First-principles data

With DFT-PBEsol, we obtain for tetragonal (P42/nmc) ZrO2 with Sr on 9.38% of the cation sites and compensating vacancies on 4.69% of the O sites (stress-free, one quasi-random Zr29Sr3O61 cell) (remark: the same calculation in r2SCAN+rVV10 missed its lab check; the tetragonal cell is distorted, and is tetragonal only on average; nearer to cubic than to tetragonal) an energy above the polar orthorhombic phase (Pca2_1) of -73.2 meV per formula unit.